Simulation summary

- LiLa4CoO8 (Cmmm): r²SCAN+U bulk/shear modulus ratio 1.80, longitudinal sound velocity 6.07 km/s, S-wave velocity VS 3.43 km/s, mean sound speed 3.81 km/s, Debye temperature θD 483 K, glass limit of κ_lat 1.3 W/m-K
- SbCl₃F₂ (I4̄): r²SCAN+rVV10 bulk/shear modulus ratio 2.14, longitudinal sound velocity 2.41 km/s, S-wave velocity VS 1.29 km/s, mean sound speed 1.44 km/s, Debye temperature θD 149 K, glass limit of κ_lat 0.34 W/m-K